hybrid DFT (HSE06) run on orthorhombic BrNSi [Pca21, orthorhombic] finished: theoretical energy gap = 5.8 eV
hybrid DFT (HSE06) run on DySCl [Pmmn] (remark: 4f levels left out) finished: theoretical energy gap = 3.8 eV
hybrid DFT (HSE06) run on trigonal thallium barium telluride (Tl2BaTe2) [P-3m1, trigonal] finished: theoretical energy gap = 1.9 eV
hybrid DFT (HSE06) run on orthorhombic rubidium copper vanadium sulfide (Rb2CuVS4) [Fddd, orthorhombic] finished: theoretical energy gap = 1.9 eV